DFT results

a free-standing (111) film of 5 cation layers cut from cubic P-43m ZrO2 (with 2 × (O replaced by 2 F) on each face per 45 Å² cell) was studied in LDA on r2SCAN+rVV10 geometries (remark: not checked against measurements), where its energy of the crystal that it was cut from relative to the bulk monoclinic (P21/c) phase equals 65.1 meV per cation.

a free-standing (010) film of 4 cation layers cut from polar orthorhombic (Pca21) HfO2 (polar axis c, bare) was studied in HSE06 on r2SCAN+rVV10 geometries (remark: not checked against measurements), where its energy of the crystal that it was cut from relative to the bulk monoclinic (P21/c) phase equals 72.4 meV per cation.